{"formula": "MnRh2Al3", "sg": "P4/mmm", "case": "+0.75% biaxial strain in the (001) plane", "xc": "r²SCAN", "wavenumber of the lowest-lying optical phonon at the Brillouin zone centre (negative if imaginary) [cm-1]": 116.9}
{"formula": "Cu2CdPbS2Se2", "sg": "C2, monoclinic", "case": "+2.4% shear deformation between [010] and [100]", "xc": "PET-MAD-S 1.6 (machine-learned potential)", "wavenumber of the lowest-lying optical phonon at the Brillouin zone centre (negative if imaginary) [cm-1]": 53.06}
{"formula": "Hf3MoSe5Te3", "sg": "P3m1, trigonal", "xc": "r2SCAN+rVV10", "wavenumber of the lowest-lying optical phonon at the Brillouin zone centre (negative if imaginary) [cm-1]": 15.29}
{"formula": "α-Mg2C3", "case": "(001) in-plane biaxial strain of -3.6%, no out-of-plane cell relaxation", "xc": "GGA-PBEsol", "wavenumber of the lowest-lying optical phonon at the Brillouin zone centre (negative if imaginary) [cm-1]": 85.11, "direction-averaged optical dielectric constant": 5.655, "isotropically averaged refractive index n(λ → ∞)": 2.378}
{"formula": "Ta2NiIrPt2Zn2", "sg": "C222, orthorhombic", "case": "(001) in-plane biaxial strain of +1.6%, no out-of-plane cell relaxation", "xc": "r²SCAN", "wavenumber of the lowest-lying optical phonon at the Brillouin zone centre (negative if imaginary) [cm-1]": 63.15}
{"formula": "D019 Fe3Ga", "sg": "P63/mmc", "case": "+1.6% uniaxial strain along [0001]", "xc": "r²SCAN", "wavenumber of the lowest-lying optical phonon at the Brillouin zone centre (negative if imaginary) [cm-1]": 43.11}
{"formula": "Au3Al2", "sg": "I4/mmm, tetragonal", "xc": "PET-OMAD-S (machine-learned potential)", "wavenumber of the lowest-lying optical phonon at the Brillouin zone centre (negative if imaginary) [cm-1]": 31.95}
{"formula": "Lu", "sg": "P6_3/mmc, hexagonal", "case": "(11-20) in-plane biaxial strain of +1%", "xc": "r²SCAN", "wavenumber of the lowest-lying optical phonon at the Brillouin zone centre (negative if imaginary) [cm-1]": 66.92, "electron-phonon coupling constant λ": 0.663, "mean free path of electrons at room temperature [nm]": 2.216, "measured": "unstrained Lu (P63/mmc): electron–phonon coupling constant 0.31"}
{"formula": "Ca2CuO3", "sg": "Immm, orthorhombic", "case": "(100) in-plane biaxial strain of +1%", "xc": "HSE", "wavenumber of the lowest-lying optical phonon at the Brillouin zone centre (negative if imaginary) [cm-1]": 158.3}
{"formula": "TiNiSi4", "sg": "R-3m, rhombohedral", "case": "+1.5% uniaxial deformation along [11-20]", "xc": "PET-OMat-S (machine-learned potential)", "wavenumber of the lowest-lying optical phonon at the Brillouin zone centre (negative if imaginary) [cm-1]": 150.7}
{"formula": "HgGa4As4Se", "sg": "R3m, rhombohedral", "xc": "PET-MAD-S 1.6 (machine-learned potential)", "wavenumber of the lowest-lying optical phonon at the Brillouin zone centre (negative if imaginary) [cm-1]": 24.56, "κ_l,avg (300 K) [W m⁻¹ K⁻¹]": 5.466, "lattice thermal conductivity κ_⊥ (normal to c) at room temperature [W m⁻¹ K⁻¹]": 7.119, "c-axis lattice thermal conductivity at room temperature [W m⁻¹ K⁻¹]": 2.161, "isotopically pure lattice thermal conductivity κ_pure at room temperature, averaged over x, y and z [W m⁻¹ K⁻¹]": 5.550}
{"formula": "VTiSiC3", "sg": "P3m1, trigonal", "xc": "HISS", "wavenumber of the lowest-lying optical phonon at the Brillouin zone centre (negative if imaginary) [cm-1]": 118.7}
{"formula": "infinite-layer SrCuO2", "case": "+0.75% uniaxial deformation along [100]", "xc": "r²SCAN", "wavenumber of the lowest-lying optical phonon at the Brillouin zone centre (negative if imaginary) [cm-1]": 153.3}
{"formula": "IrPdCuGa", "sg": "F-43m, cubic", "case": "(001) in-plane biaxial strain of -1%", "xc": "HSE", "wavenumber of the lowest-lying optical phonon at the Brillouin zone centre (negative if imaginary) [cm-1]": 146.4}
{"formula": "CsRbTe", "sg": "P4/nmm, tetragonal", "case": "(001) in-plane biaxial strain of +3%, no out-of-plane cell relaxation", "xc": "r²SCAN", "wavenumber of the lowest-lying optical phonon at the Brillouin zone centre (negative if imaginary) [cm-1]": 35.30, "direction-averaged optical dielectric constant": 3.206, "isotropically averaged refractive index n(λ → ∞)": 1.791, "double refraction (n_e − n_o)": -0.003}
{"formula": "TlPS2Se2", "sg": "P1", "xc": "PET-MAD-S 1.6 (machine-learned potential)", "wavenumber of the lowest-lying optical phonon at the Brillouin zone centre (negative if imaginary) [cm-1]": 55.21}
{"formula": "NaCa2TaO5", "sg": "Immm, orthorhombic", "xc": "r2SCAN+D3(BJ)-ATM", "wavenumber of the lowest-lying optical phonon at the Brillouin zone centre (negative if imaginary) [cm-1]": -101.4, "direction-averaged optical dielectric constant": 3.663, "isotropically averaged refractive index n(λ → ∞)": 1.914}
{"formula": "WZnAl2", "sg": "I-4m2, tetragonal", "case": "(001) in-plane biaxial strain of +2%, no out-of-plane cell relaxation", "xc": "HSE", "wavenumber of the lowest-lying optical phonon at the Brillouin zone centre (negative if imaginary) [cm-1]": 137.5}
{"formula": "Ba2BiI", "sg": "R-3m, rhombohedral", "xc": "GGA-PBEsol", "wavenumber of the lowest-lying optical phonon at the Brillouin zone centre (negative if imaginary) [cm-1]": 54.24}
{"formula": "Pd7Cd", "sg": "Fm-3m, cubic", "case": "+1.2% uniaxial deformation along [110]", "xc": "r²SCAN", "wavenumber of the lowest-lying optical phonon at the Brillouin zone centre (negative if imaginary) [cm-1]": 86.74}
{"formula": "Sr2BiCl2", "sg": "I4/mmm, tetragonal", "xc": "GGA-PBEsol", "wavenumber of the lowest-lying optical phonon at the Brillouin zone centre (negative if imaginary) [cm-1]": 44.09}
{"formula": "Ta3VW2C3", "sg": "P3m1", "xc": "PET-OMat-S (machine-learned potential)", "wavenumber of the lowest-lying optical phonon at the Brillouin zone centre (negative if imaginary) [cm-1]": 47.98}
{"formula": "scheelite-type HfGeO4", "case": "+2.4% uniaxial deformation along [100]", "xc": "GGA-PBEsol", "wavenumber of the lowest-lying optical phonon at the Brillouin zone centre (negative if imaginary) [cm-1]": 135.6, "direction-averaged optical dielectric constant": 4.790, "isotropically averaged refractive index n(λ → ∞)": 2.189}
{"formula": "BaOsO3", "sg": "Pm-3m", "case": "at 4 GPa", "xc": "CHGNet 0.3.0 (machine-learned potential)", "wavenumber of the lowest-lying optical phonon at the Brillouin zone centre (negative if imaginary) [cm-1]": 89.07}